DFT results

Compound & Symmetry & System & Theory & Work function [eV] \\
\hline
trigonal ordered In0.5Al0.5As & P-3m1 & (10-10) slab, film thickness 13.3 Å & PBEsol+D3(BJ) & 5.07 \\
Ge3Si2C & Imm2 & (100) surface, 7.3 Å film & PW91 & 4.72 \\
tetragonal RbFe2As2 & I4/mmm & (1 0 1) slab, film thickness 7.2 Å & DFT-PBEsol & 3.79 \\
PdAuSn8 & - & (010)-oriented film, thickness ≈ 12 Å, indices referred to the ordered cell, Ge substituted for the outermost Sn & DFT-PBE & 4.33 \\
covellite CuS & P63/mmc & (0001) slab, film thickness 22.0 Å & DFT-PBEsol & 3.83 \\
TiTaSi2 & R-3m & (11-20) surface, 7.2 Å film & DFT-PBE & 4.52 \\
monoclinic BiVS2Se2 & Pm & atomically thin sheet, 2-layer slab & DFT (LDA) & 5.73 \\
tetragonal LaRu2As2 & I4/mmm & (1 0 0) slab, film thickness 8.4 Å & DFT-r2SCAN & 4.09 \\